formula	case	theory	remark	Gibbs free energy of the product complex relative to the separated reactants at 25 °C [kJ/mol]
silicon nitride Si-N scission by HF2⁻ with NH4⁺ (aqueous, cluster model Si(OH)3-NHSi(OH)3)	3 extra explicit H2O, [preassociated etchant] = 1 M, associative mechanism	ωB97M-V/SMD//B3LYP-D4	this method missed its lab check	-35.6
acid hydrolysis of the Si–N bond in the silicon nitride cluster model Si(NH2)3-NH2 by H3O⁺ in aqueous solution	microsolvated with 1 extra H2O, 1 mol·L⁻¹ etchant, associative (via adduct)	DLPNO-CCSD(T)/CBS//B3LYP-D4 plus ωB97M-V/SMD solvation	this method missed its lab check; with so few waters the separated reactants lie too high, so the etchant seems too reactive	-165.9
combined attack of H3PO4(aq) and H3O⁺(aq) that cleaves the Si–N bond in silicon nitride modeled as the cluster Si(NH2)(OH)2-N(SiH3)2	3 extra explicit H2O, [preassociated etchant] = 1 M, associative mechanism	PBE0-D3(BJ)/SMD//B3LYP-D4	this method missed its lab check	-34.6
the aqueous cleavage of the Si-N bond of Si(OPO(OH)2)(OH)2-NHSiH3 (a cluster model of nitride in phosphoric acid) by two HF	3 further explicit waters, etchant at 1 mol/L, its parts already together, associative path	ωB97M-V/SMD//B3LYP-D4	this method missed its lab check	-93.2
O-O-bond-conserving cleavage of the Si-N bond of Si(NHSiH3)(NH2)2-NH2 by anionic HO2⁻ in water (cluster model of silicon nitride)	plus 3 explicit H2O, etchant conc. 1 M, proceeding associatively	r2SCAN-D4/SMD//B3LYP-D4	this method missed its lab check	-29.2
aqueous cleavage of the Si-O bond of Si(OSiH3)2(O⁻)-OSiH3 (a cluster model of SiO2 in an alkali) by water (helped by H3PO4)	plus 3 explicit H2O, etchant conc. 1 M, proceeding associatively	r2SCAN-D4/SMD//B3LYP-D4	this method missed its lab check	-43.2
the aqueous cleavage of the Si-N bond of SiF3-NHSiF3 (a cluster model of silicon nitride) by HF with H3O⁺	3 further explicit waters, etchant at 1 mol/L, its parts already together, associative path	ωB97M-V/SMD//B3LYP-D4	this method missed its lab check; a structure keeps a stray imaginary mode	-38.3
H3O⁺-assisted Si–O bond scission by aqueous H3PO4 in the Si(OH)3–OB(OH)2 cluster model of borosilicate glass	3 extra explicit H2O, [preassociated etchant] = 1 M, associative mechanism	LC-ωPBE-D3(BJ)/SMD//B3LYP-D4	this method missed its lab check	24.6
wet-etch step in which aqueous OH⁻ and N(CH3)4⁺ together break the Ge-Si bond of the SiGe model GeH2(OH)-SiH3	3 extra explicit H2O, [preassociated etchant] = 1 M, associative mechanism	LC-ωPBE-D3(BJ)/SMD//B3LYP-D4	this method missed its lab check	-2.6
aqueous-phase rupture of the W–O linkage in WO2(OH)-OWO2OH, a cluster mimicking WO3, by a pair of HF molecules	route starting with metal binding of the new group, in 1 M pre-associated etchant with 3 extra explicit solvent waters	LC-ωPBE-D3(BJ)/SMD//B3LYP-D4	this method missed its lab check; includes the metal's uptake of water; the metal may hold too few waters; forms with a further bridge, which can be much lower, were left out	-49.5
H3PO4-driven scission of the Ge–O bond of Ge(GeH3)2(OH)–OGeH3, a cluster model of native germanium oxide, in aqueous solution	plus 3 explicit H2O, etchant conc. 1 M, proceeding associatively	PBE0-D3(BJ)/SMD//B3LYP-D4	this method missed its lab check	-9.5
aqueous cleavage of the Zn-O bond of Zn(OH)(H2O)2-OSn(OH)3 (a cluster model of an oxide of In, Ga, Zn or Sn, such as IGZO or ITO) by HF with H3O⁺	route starting with metal binding of the new group, in 1 M pre-associated etchant with 3 extra explicit solvent waters	LC-ωPBE-D3(BJ)/SMD//B3LYP-D4	this method missed its lab check; includes the metal's uptake of water; the metal may hold too few waters; forms with a further bridge, which can be much lower, were left out	-137.9